Computed values

gas-phase dissociative electron attachment e⁻ + AlMe2(OCH2CF3) → AlMe2⁻ + OCH2CF3 by B2GP-PLYP-D3(BJ)//ωB97X-D3(BJ) (remark: not checked against measurements) -> thermochemical threshold energy at 0 K 4.41 eV
amorphous MgSiO3, reaction Mg-O + HF → Mg-F + H-O of one molecule with one Mg-O bond, at one 2.35 Å bond picked as typical, with the attacked Mg bonded to 6 O, and the leaving O to 1 Si and 3 Mg at angles of 79°, 113° and 126° to the bond by PBE0-D3(BJ) on r²SCAN+rVV10 geometries (remark: the same calculation in r2SCAN+rVV10 missed its lab check on reaction energies; a learned potential made the glass; other bonds change too; the search is unsure in glasses with a metal; the molecule falls apart with no barrier) -> reaction energy (from the free gas and the empty glass, negative if favourable) -0.52 eV